Calculated properties

r2SCAN predicts that the (100) facet of ThCr2Si2-type LaIr<sub>2</sub>Si<sub>2</sub> (film 4.1 angstroms in thickness) has a work function of 4.09 eV. r2SCAN predicts that the (010) surface of Th2SiGe (Pmc21) (17.6 Å film) has a surface energy of 1.52 J/m².